1. anatase hafnium dioxide (space group I4_1/amd, No. 141), (100) surface, 4.0 Å thick: r2SCAN meta-GGA ionisation energy 7.42 eV
2. LuN (space group Fm-3m), (001) surface, 11.8 Å film: r2SCAN meta-GGA (remark: doubtful: it includes the strain energy of another functional's geometry) surface formation energy 1.34 J/m^2
3. Si2GeSn (space group R3m), Sb substituting for Ge, under -2.4% of biaxial strain in the (0001) plane, 14.3% Sb: DFT (PBEsol) length of lattice vector a 3.966 angstrom, cell length c 20.59 angstrom, ⟨d⟩ from the doped site to its 4 NNs 2.694 angstrom, per-atom volume change ΔV/V_0 1.106 %
4. shandite Rh3Sn2S2 (space group R-3m, No. 166): r2SCAN+rVV10 electronic DOS in a window of about ±0.4 eV centered on the Fermi energy 0.446 states/eV per atom
5. tetragonal TiTaRu2 (space group P4/mmm, No. 123), (110) surface, 6.6 Å thick: DFT (PBE) average nearest-neighbour interatomic distance 2.655 angstrom, vertical distance between the film's topmost and bottommost nuclei 4.486 angstrom, minimum interatomic distance 2.602 angstrom
6. rhombohedral LaYAlGaO6 (space group R3, No. 146), neutral Ga vacancy, 40-atom simulation cell: DFT (PBE) mean outward displacement of first-shell atoms from the defect site 0.121 angstrom, largest host-atom relaxation distance 0.318 angstrom
7. TaNbN (space group P31m), B substituting for N (site 2 of 2), 1 in 9: DFT (PBEsol) ΔE_sub 2.22 eV
8. orthorhombic Na2LiN3O6 (space group Imm2, No. 44): SevenNet-l3i5 (machine-learned potential) cell volume per atom 12.8 Å³ per atom
9. Al3P2As (space group Imm2), (010) surface, 11.8 Å film: HSE06@PBE calculated minimum direct energy gap 2.360 eV
10. monoclinic ordered Mg0.25Zn0.625Cd0.125O (space group Pm, No. 6): WC E_form -1.76 eV/atom
11. tetragonal CsRbSnBr4Cl2 (space group I-4m2, No. 119): DFT (PBE) ρ 3.678 g/cm³, average nearest-neighbour interatomic distance 2.865 angstrom, length of lattice vector a 7.746 angstrom, cell length c 10.95 angstrom, mean Br NN distance 2.645 angstrom, mean Cl NN distance 2.488 angstrom
12. AgInTe2 (space group I-42d), (110) surface, 7.0 Å film: HSE06@PBE calculated bandgap 1.71 eV; vs observed: bulk AgInTe2 (chalcopyrite, I-42d): band gap = 0.96 eV
13. orthorhombic ordered Ba1.5Sr0.5Bi (space group Immm, No. 71): PET-OMAD-S (machine-learned potential) E_form -0.80 eV/atom
14. cubic Si4C3Ge (space group P-43m, No. 215), neutral Ge vacancy, 64-atom simulation cell, with respect to the elemental phases: PBE+D3 (remark: doubtful: it includes the strain energy of another functional's geometry) E_f 0.76 eV
15. TaMo2SbN2 (space group P4mm), (110) surface, 8.7 Å film: DFT (PBE) WF 4.39 eV
16. Rh2O3 (space group R-3c), (0001) surface, 9.3 Å film: r2SCAN+D3(BJ) ionisation energy 5.10 eV